DFT results

crystal; symmetry; case; theory; remark; formation energy [eV]
Al3Ga4ScN8; Pm, no. 6; neutral gallium vacancy defect (site 1 of 4), 32-atom supercell, referenced to the pure elements; r²SCAN; doubtful: the cell, or its vacuum, may be too small for this result; 7.28
Nb2CN; P-3m1, no. 164; neutral nitrogen vacancy defect (site 2 of 2), 48-atom supercell, referenced to the pure elements; PET-OMAD-S (machine-learned potential); -; 2.47